DFT results

Task: estimate the r²SCAN result for WCo3 [I4/mmm].
Answer: nearest neighbours (Co–Co) 2.50 Å and nearest neighbours (W–Co) 2.51 Å

Task: estimate the r²SCAN result for PbFCl-type LaSeF [P4/nmm].
Answer: shear modulus 41.3 GPa, Young's modulus 107 GPa, Poisson ratio 0.30, density 6.35 g/cm³, hydrostatic bulk modulus 87.7 GPa and universal anisotropy index 0.25

Task: estimate the r²SCAN+U result for calcium molybdenum fluoride (Ca2MoF8) [#12].
Answer: net moment 0.18 μB per atom

Task: estimate the r²SCAN+rVV10 result for KPuSe4Si [#2].
Answer: magnetisation 0.30 T

Q: What does r²SCAN give for As2O9Zr2 [#12]?
A: The electrons per atom (filled shells, O 2p) is 4.9 and the band centre from the valence band top (filled shells, O 2p) is -2.14 eV.

Task: estimate the r²SCAN result for chromium rhodium phosphide (CrRh5P) [#123].
Answer: energy of formation -0.37 eV per atom

Task: estimate the r²SCAN result for SrZrF6 (strontium hexafluorozirconate) [#166].
Answer: electron density of states mass 10 m_e, effective density of conduction states at 300 K 7.9e+20 per cm³, distance to the next conduction band 0.01 eV, hole mass 2.9 m_e, hole density of states mass 3.8 m_e and effective density of valence states at 300 K 1.9e+20 per cm³

Task: estimate the r²SCAN+rVV10 result for cesium ytterbium sulfide (CsYbS2) [#166].
Answer: permittivity at 633 nm (ε1) 4.3 and permittivity at 633 nm (ε2) 1.1

Task: estimate the r²SCAN+U+rVV10 result for pyrochroite manganese hydroxide.
Answer: bulk over shear modulus 1.76, longitudinal sound speed 5.48 km/s, transverse sound speed 3.12 km/s, mean sound speed 3.46 km/s, Debye temperature 500 K and minimum lattice thermal conductivity 1.5 W/(m K)

Task: estimate the r²SCAN+rVV10 result for C10H16ClN3O3 [P-1].
Answer: nearest neighbours (H–O) 0.98 Å, nearest neighbours (H–N) 1.04 Å, nearest neighbours (C–H) 1.08 Å, nearest neighbours (O–N) 1.24 Å, nearest neighbours (C–N) 1.37 Å and nearest neighbours (H–Cl) 2.08 Å

Task: estimate the r²SCAN result for intermetallic Sr2CaPt4In3 [#115].
Answer: interband ε2 (3 eV) 8.2 and interband ε2 (5 eV) 5.0

Q: What does r²SCAN give for intermetallic YZnGa5 [#123]?
A: The interband ε2 (0.5 eV) is 138, the interband ε2 (0.75 eV) is 81, the interband ε2 (1 eV) is 58, the interband ε2 (1.25 eV) is 43, the interband ε2 (1.5 eV) is 36 and the interband ε2 (2 eV) is 21.